AcMg<sub>4</sub>Tl<sub>2</sub> (P4<sub>2</sub>/mnm, No. 136) / r2SCAN meta-GGA / crystal density: 6.57 g cm⁻³ / formation energy ΔE<sub>cp</sub> relative to the most competing phases: 12 meV/atom / crystal binding energy relative to isolated atoms: 2.33 eV/atom / DOS at the Fermi level: 0.51 per eV per atom
BaBiSb (P2<sub>1</sub>/m, No. 11) / r2SCAN meta-GGA / crystal density: 6.95 g cm⁻³ / formation energy ΔE<sub>cp</sub> relative to the most competing phases: -1 meV/atom / crystal binding energy relative to isolated atoms: 3.14 eV/atom / DOS at the Fermi level: 0.13 per eV per atom
Ba<sub>3</sub>LaO<sub>4</sub>(31-1) slab (C2/m, No. 12) / r2SCAN meta-GGA / workfunction: 2.52 eV
Fe<sub>5</sub>Ir<sub>3</sub> (Cmmm, No. 65) / r2SCAN meta-GGA / G: 114 GPa / modulus of elasticity in tension: 295 GPa
Tb3Dy2Te6 (C2/m) / r2SCAN meta-GGA / r2SCAN electron-phonon resistivity at room temperature in the lowest-resistivity direction: 34.64 micro-ohm cm
BaTa<sub>2</sub>O<sub>6</sub> (P-31m, No. 162) / r2SCAN meta-GGA / volume per atom: 15.7 Å^3/atom
AgGaTeSe(20-1) slab (Cc, No. 9) / r2SCAN meta-GGA / surface energy γ: 0.30 J/m^2
RbTaS5 (P2_1/c, monoclinic) / r²SCANh / magnetic moment: 0.00 μ_B/atom
BiAsO<sub>4</sub>(011) slab (P2<sub>1</sub>/c, No. 14) / r2SCAN meta-GGA / surface energy γ: 0.43 J/m^2
CdBeSe<sub>2</sub> (I-42d, No. 122) / strained cells' stresses (r²SCAN) / longitudinal elastic constant supplied to AMSET: 103 GPa
LaYMn<sub>4</sub>Si<sub>4</sub> (P4/mmm, No. 123) / r2SCAN meta-GGA / volume per atom: 17.7 Å^3/atom
La<sub>4</sub>Ni<sub>3</sub>O<sub>10</sub> (I4/mmm, No. 139) / r2SCAN meta-GGA / photon-energy span of the hyperbolic band: 0.53 eV / C*: 12 / lightness L*: 49 / redness (a*): -11 / b* color value (+ yellow, − blue): 4 / minimum principal-axis plasma energy ħω_p,min: 0.11 eV
Rb<sub>2</sub>Au<sub>4</sub>Cd<sub>5</sub>(111) slab (Fmmm, No. 69) / r2SCAN meta-GGA / workfunction: 3.05 eV
TiSn2O4 (P42/mbc) / PBEsol, of the electrons alone, at long wavelengths / index of refraction (n): 2.706 / n<sub>max</sub> − n<sub>min</sub>: 0.046
hexagonal epsilon-NbN(20-21) slab / r2SCAN meta-GGA / surface energy γ: 1.56 J/m^2
HfTi<sub>2</sub>N(201) slab (C2/m, No. 12) / r2SCAN meta-GGA / surface energy γ: 2.08 J/m^2
AgAlO2 (Pna21) / HSE06 hybrid DFT / κ<sub>L</sub> along the highest-κ<sub>L</sub> direction (BTE, HSE06, 300 K): 2.35 W/(m·K)
Mg<sub>6</sub>Pt(100) slab (Cmcm, No. 63) / r2SCAN meta-GGA / surface energy γ: 0.87 J/m^2
Y<sub>2</sub>V<sub>2</sub>O<sub>7</sub> (P-1, No. 2) / r²SCAN+U / bulk modulus K: 114 GPa
CoSn(PO<sub>4</sub>)<sub>2</sub> (C2/m, No. 12) / r²SCAN+U / volume per atom: 11.5 Å^3/atom
Fe<sub>4</sub>Ir (R-3m, No. 166) / r²SCAN+rVV10 / photon-energy span of the hyperbolic band: 0.00 eV / C*: 8 / lightness L*: 80 / redness (a*): 0.00 / b* color value (+ yellow, − blue): 8 / minimum principal-axis plasma energy ħω_p,min: 4.84 eV
ZrTe<sub>4</sub> (P2<sub>1</sub>/m, No. 11) / r²SCAN+rVV10 / exfoliation energy: 18.5 meV Å⁻²
Al<sub>4</sub>C<sub>2</sub>SeS (P3m1, No. 156) / r2SCAN meta-GGA / bulk modulus K: 42 GPa
chalcopyrite AgInSe<sub>2</sub> / HSE06 hybrid DFT / calculated energy gap: 0.92 eV [experiment: band gap = 1.2 eV (chalcopyrite, direct)]